Ta4Mo3 (11-20) (R3m, #160), film thickness 4.5 Å | r2SCAN | DOS within ~0.2 eV of EF: 1.211 states/eV per atom
Sc6Zn5Sn (Cmmm), (010) surface, 21.3 Å film | LDA | electron work function: 3.9 eV
Nb4IrPd3Si4 (Pm, #6), germanium on the silicon site (site 4 of 4), substituted fraction x = 1/8 | optB88-vdW | DOS within ~0.4 eV of EF: 0.546 states/eV per atom
stannite-type Cu2CdGeTe4, gold on the copper site, substituted fraction x = 1/8 | r2SCAN | substitution energy: 0.4 eV
Mg2Cd3S5 (100) (Imm2, #44), film thickness 8.1 Å | r2SCAN | ionization potential (IP): 6.5 eV
Cs2LiAlCl6 (Fm-3m, #225), silicon on the aluminum site, substituted fraction x = 1/4 | r2SCAN | substitution energy: 3.9 eV
NiAg2Al4 (100) (I4mm, #107), film thickness 5.7 Å | HSEsol (remark: doubtful: the cells may differ in a second way, such as a distortion that only some of them made, so their differences needn't come from the stated change) | DOS within ~0.2 eV of EF: 0.307 states/eV per atom
Ti2NbSb (P4/mmm, #123) | r2SCAN | elastic stiffness coefficient c33: 282.5 GPa | elastic stiffness coefficient c44: 73.84 GPa | Poisson's ratio (Hill): 0.274 | longitudinal wave velocity of the polycrystalline aggregate: 5.746 km s⁻¹ | S-wave velocity of the polycrystalline material: 3.205 km s⁻¹ | elastic-constant Debye temperature TD: 404.7 K